an O vacancy in a stack of monoclinic HfO2(010) between TiN(001) electrodes with 3.7 more O per nm², 10.0 Å from the electrode's outer plane at interface 1, in the monoclinic HfO2, at a site bonded to 3 Hf, 9.4×10¹³ per cm² by r²SCAN (remark: one site in one model; another charge is nearly as low) => equilibrium defect charge state at the electrode's Fermi level 1 e, defect-to-electrode electron transfer (Bader charge analysis) 0.57, minimum Hf–Hf separation across the vacancy 3.44 angstrom
oxygen vacancy in an O-rich Mo(110)/m-HfO2(010)/Mo(110) stack (5.6 additional O per nm²), 3-fold Hf-coordinated site in m-HfO2, 9.9 Å from the electrode's outermost plane at interface 2, 9.4×10¹³ cm⁻² by r²SCAN (remark: one site in one model; another charge is nearly as low) => equilibrium defect charge state at the electrode's Fermi level 1 e, defect-to-electrode electron transfer (Bader charge analysis) 0.37, minimum Hf–Hf separation across the vacancy 3.43 angstrom
interstitial O in a stack of monoclinic ZrO2(010) between TiN(001) electrodes, 9.2 Å from the electrode's outer plane at interface 2, in the monoclinic ZrO2, 9.2×10¹³ per cm² by r²SCAN (remark: one site in one model; the defect moves or rebonds away from this site) => equilibrium defect charge state at the electrode's Fermi level -2 e, defect-to-electrode electron transfer (Bader charge analysis) -0.76, Bader partial charge of O -1.30 e, O–Zr bond length, the shortest bond of the O atom 2.02 angstrom
oxygen vacancy in Mo(110)/a-Al2O3/Mo(110) stack, in a-Al2O3, 5.7 Å from the outermost atomic plane of the electrode at interface 2, coordinated by 2 Al, 8.9×10¹³ cm⁻² by LAK (remark: one site in one model) => equilibrium defect charge state at the electrode's Fermi level 0.00 e
interstitial O in a stack of a-SiO2 between Ru(0001) electrodes, O-enriched by 1.1 per nm², at interface 1, 9.4 Å from the electrode's outer plane, in amorphous SiO2, 10.5×10¹³ per cm² by r²SCAN (remark: one site in one model) => equilibrium defect charge state at the electrode's Fermi level -1 e, defect-to-electrode electron transfer (Bader charge analysis) -0.55, Bader partial charge of O -1.65 e, O–Si bond length, the shortest bond of the O atom 1.58 angstrom
oxygen vacancy defect in an amorphous Al2O3 capacitor with top and bottom TaN(001) electrodes and 4.8 more oxygen atoms per nm², in a-Al2O3, 5.9 Å from the outermost atomic plane of the electrode at interface 1, coordinated by 3 Al, 8.0×10¹³ cm⁻² by r²SCAN (remark: one site in one model) => equilibrium defect charge state at the electrode's Fermi level 0.00 e, defect-to-electrode electron transfer (Bader charge analysis) -0.01, minimum Al–Al separation across the vacancy 2.83 angstrom
O vacancy in an O-enriched stack of amorphous SiO2 between Mo(110) electrodes, 1.8 extra O per nm², in a-SiO2, 8.1 Å from the outermost atomic plane of the electrode at interface 1, coordinated by 2 Si, 8.9×10¹³ cm⁻² by LAK (remark: one site in one model) => equilibrium defect charge state at the electrode's Fermi level 0.00 e, defect-to-electrode electron transfer (Bader charge analysis) 0.02
oxygen vacancy in Pt(111)/a-HfO2/Pt(111) stack, in a-HfO2, 7.9 Å from the outermost atomic plane of the electrode at interface 2, coordinated by 3 Hf, 9.9×10¹³ cm⁻² by r²SCAN (remark: one site in one model) => equilibrium defect charge state at the electrode's Fermi level 2 e, defect-to-electrode electron transfer (Bader charge analysis) 0.87, minimum Hf–Hf separation across the vacancy 3.42 angstrom
an O vacancy in a stack of amorphous SiO2 between W(110) electrodes with 1.8 more O per nm², 5.7 Å from the electrode's outer plane at interface 1, in the amorphous SiO2, at a site bonded to 2 Si, 8.8×10¹³ per cm² by r²SCAN (remark: one site in one model) => equilibrium defect charge state at the electrode's Fermi level 0.00 e, defect-to-electrode electron transfer (Bader charge analysis) 0.01, minimum Si–Si separation across the vacancy 2.35 angstrom
an O vacancy in a stack of monoclinic HfO2(010) between W(110) electrodes, 8.8 Å from the electrode's outer plane at interface 2, in the monoclinic HfO2, at a site bonded to 3 Hf, 9.4×10¹³ per cm² by HSE06 (remark: one site in one model; another charge is nearly as low) => equilibrium defect charge state at the electrode's Fermi level 1 e, defect-to-electrode electron transfer (Bader charge analysis) 0.27, minimum Hf–Hf separation across the vacancy 3.42 angstrom
N_O in a stack of (001)-oriented m-HfO2 between (001)-oriented Ti3AlC electrodes, 3-fold Hf-coordinated site in m-HfO2, 8.7 Å from the electrode's outermost plane at interface 1, 7.5×10¹³ cm⁻² by r²SCAN (remark: one site in one model) => equilibrium defect charge state at the electrode's Fermi level -1 e, defect-to-electrode electron transfer (Bader charge analysis) -0.16, Bader partial charge of N -1.68 e, N–Hf bond length, the shortest bond of the N atom 1.98 angstrom
interstitial H in a stack of amorphous Al2O3 between TiN(001) electrodes, 7.4 Å from the electrode's outer plane at interface 1, in the amorphous Al2O3, 8.6×10¹³ per cm² by r²SCAN (remark: one site in one model) => equilibrium defect charge state at the electrode's Fermi level -1 e, defect-to-electrode electron transfer (Bader charge analysis) -0.67, Bader partial charge of H -0.78 e, H–Al bond length, the shortest bond of the H atom 1.62 angstrom
N_O in a stack of (001)-oriented m-HfO2 between (001)-oriented TaC electrodes, 3-fold Hf-coordinated site in m-HfO2, 9.1 Å from the electrode's outermost plane at interface 1, 7.5×10¹³ cm⁻² by HSE06 (remark: one site in one model) => equilibrium defect charge state at the electrode's Fermi level -1 e, defect-to-electrode electron transfer (Bader charge analysis) -0.36, N–Hf bond length, the shortest bond of the N atom 1.99 angstrom, Bader partial charge of N -1.71 e
substitutional Al on the Zr site in the TiN(111)/orthorhombic Hf0.5Zr0.5O2/TiN(111) stack with 5.6 extra O atoms per nm², depth 5.4 Å in the orthorhombic Hf0.5Zr0.5O2 film, measured from the electrode's outer plane at interface 1, site with 7 O nearest neighbors, 6.3×10¹³ cm⁻² by LAK (remark: one site in one model; the oxide holds a little charge at the Fermi level) => equilibrium defect charge state at the electrode's Fermi level -1 e
interstitial H in a stack with an a-Al2O3 dielectric and W(110) top and bottom electrodes, at interface 1, 8.7 Å from the electrode's outer plane, in amorphous Al2O3, 8.8×10¹³ per cm² by LAK (remark: one site in one model; another charge is nearly as low) => equilibrium defect charge state at the electrode's Fermi level -1 e
an O vacancy in a stack of amorphous SiO2 between Pt(111) electrodes, 5.8 Å from the electrode's outer plane at interface 1, in the amorphous SiO2, at a site bonded to 2 Si, 9.9×10¹³ per cm² by LAK (remark: one site in one model; run without spin) => equilibrium defect charge state at the electrode's Fermi level 0.00 e, defect-to-electrode electron transfer (Bader charge analysis) -0.04
oxygen vacancy defect in an amorphous SiO2 capacitor with top and bottom TaN(001) electrodes and 4.0 more oxygen atoms per nm², in a-SiO2, 7.6 Å from the outermost atomic plane of the electrode at interface 1, coordinated by 2 Si, 8.0×10¹³ cm⁻² by LAK (remark: one site in one model) => equilibrium defect charge state at the electrode's Fermi level 0.00 e, defect-to-electrode electron transfer (Bader charge analysis) 0.01